{"formula": "NiCoF6", "sg": "P-1", "xc": "r2SCAN+U", "formation energy [eV/atom]": -1.99}